Crystal & Space group & System & Theory & Computed energy band gap [eV] \\
\hline
ordered GaP$_{0.2}$Sb$_{0.8}$ & Cm, #8 & - & r2SCAN meta-GGA & 0.44 \\
Cu1 Nb2 O1 S5 & P1, #1 & uniaxial [010] strain of +4.5%, laterally clamped & HSE06 hybrid DFT & 0.00 \\